Calculated properties

transition-state theory on r2SCAN+rVV10 run on a-SiO2 with an OH site density of 4.1 sites/nm², reaction O-H* + MoO2Br2 → O-MoO2Br* + HBr at a full inhibitor layer of (dimethylamino)trimethylsilane (bound by SiMe3(NMe2) + H* → SiC3H9* + C2H7N; 2.8 per nm²), less one molecule per cell,, 1.45 nm² cell, gas at 10 Pa (remark: not checked against measurements; one patch of a glass that a learned potential made; the slab has a lower form; with estimated vibrations) finished: log10 of the net rate per site in s⁻¹ at 250 °C, ignoring competing reactions = -2.6, log10 of the net rate per site in s⁻¹ at 400 °C, ignoring competing reactions = -2.2, log10 of the net rate per site in s⁻¹ at 550 °C, ignoring competing reactions = -1.8
transition-state theory on rev-vdW-DF2//r2SCAN+rVV10 run on a-Al2O3 with an OH site density of 7.2 sites/nm², reaction acetone → acetone* (bound by its C and its O), 1.11 nm² cell, gas at 10 Pa (remark: this method missed its lab check on sticking probabilities; a lower path may exist; includes a surface proton's move; one patch of a glass that a learned potential made; the product can fall back, so it assumes a further step that takes 1 s; the slab has a lower form) finished: log10 of the net rate per site in s⁻¹ at 150 °C, ignoring competing reactions = -8.6, log10 of the net rate per site in s⁻¹ at 250 °C, ignoring competing reactions = -9.9, log10 of the net rate per site in s⁻¹ at 350 °C, ignoring competing reactions = -10.8, log10 of the net rate per site in s⁻¹ at 450 °C, ignoring competing reactions = -11.4
transition-state theory on rev-vdW-DF2//r2SCAN+rVV10 run on hydroxylated monoclinic ZrO2(-111), with 4.5 bridging OH per nm², carrying the product of Mo(CO)6 → Mo(CO)5* + CO, reaction Mo(CO)5* + H2 → Mo(CO)5(H2) (which leaves the surface), 1.33 nm² cell, gas at 10 Pa (remark: not checked against measurements) finished: log10 of the net rate per site in s⁻¹ at 150 °C, ignoring competing reactions = -6.8, log10 of the net rate per site in s⁻¹ at 250 °C, ignoring competing reactions = -4.9, log10 of the net rate per site in s⁻¹ at 350 °C, ignoring competing reactions = -3.6, log10 of the net rate per site in s⁻¹ at 450 °C, ignoring competing reactions = -2.6
transition-state theory on r2SCAN+rVV10 run on amorphous Si3N4 film surface with NH2 and NH site densities of 4.3 and 4.3 nm⁻², respectively, reaction RuO4 → RuO4* (in which the surface's Si-N bond parts) at a full inhibitor layer of benzenethiol (bound by PhSH + NH2* → C6H5S* + NH3; 3.4 per nm²), 1.16 nm² cell, gas at 10 Pa (remark: not checked against measurements; from a constrained structure, not a true saddle; its edge-sharing tetrahedra may be unusually reactive; one patch of a glass that a learned potential made; the final products' energy is unknown; the slab has a lower form; with estimated vibrations) finished: log10 of the net rate per site in s⁻¹ at 150 °C, ignoring competing reactions = -30.3, log10 of the net rate per site in s⁻¹ at 250 °C, ignoring competing reactions = -24.3, log10 of the net rate per site in s⁻¹ at 350 °C, ignoring competing reactions = -20.3